* Ba$_{4}$SeSiTe (I2$_{1}$2$_{1}$2$_{1}$), (001) surface plane, slab: large: the study of adsorption in HSE06 (starting from r2SCAN+rVV10's structures) (remark: at this coverage) adsorption energy E$_{ads}$ of H at the HSE06 level -0.41 eV
* zincblende BP, (110) surface plane, slab: large: the study of adsorption in HSE06 (starting from r2SCAN's structures) adsorption energy E$_{ads}$ of H at the HSE06 level -0.27 eV
* Cu7Ge (P-6m2), (0001) surface: the study of adsorption in HSE06 (starting from r2SCAN's structures) adsorption energy E$_{ads}$ of H at the HSE06 level -0.38 eV, adsorption energy E$_{ads}$ of S at the HSE06 level -0.98 eV, HSE06 adsorption energy difference ΔE_H* − ΔE_S* 0.60 eV
* Tb15P14 (I4/m), (001) surface: the study of adsorption in HSE06 (starting from r2SCAN's structures) adsorption energy E$_{ads}$ of H at the HSE06 level -0.88 eV